Calculations on Zn substituting for Al (site 4 of 6) in Al3As2Sb (space group P1) (1 in 12) with TPSS (remark: doubtful: it includes the strain energy of another functional's geometry) yield an energy of substitution of 0.9 eV.